YbNi₂Si₂ (ytterbium nickel silicide) (No. 139) / r2SCAN meta-GGA / density ρ 7.850 g/cm³ / average nearest-neighbor distance ⟨dNN⟩ 2.430 Å